Ir(cyclo[CCHCHCHCH])(CO)2 adsorbed on Si-terminated IrSi(011) (axes b < a < c) by rev-vdW-DF2 => nearest surface Si distance from adsorbate Ir 2.42 Å, nearest-neighbour distance from adsorbate Ir to surface Ir 2.79 Å, nearest surface Ir distance from adsorbate C 2.11 Å, nearest surface Si distance from adsorbate C 1.95 Å, longest iridium-carbon bond length in the adsorbate 2.17 Å, longest intra-adsorbate C-C bond length 1.54 Å